trigonal Sc$_2$Ge$_2$Te$_5$ (space group P$\bar{3}$m1), under biaxial strain of -1% in the (11$\bar{2}$0) plane by r2SCAN+rVV10 => E$_{strained}$ − E$_{unstrained}$ 1.609 meV/atom, average in-plane stress (σ$_{xx}$ + σ$_{yy}$)/2 (tensile > 0) -0.845 GPa
tetragonal Cd$_4$SSe$_3$ (space group P4/mmm) by DFT (PBEsol) => density 6.917 g/cm3, average nearest-neighbour interatomic distance 2.740 Å, lattice constant a 3.935 Å, c-axis lattice parameter 11.14 Å, mean bond length between the Cd site and its 6 nearest neighbours 2.784 Å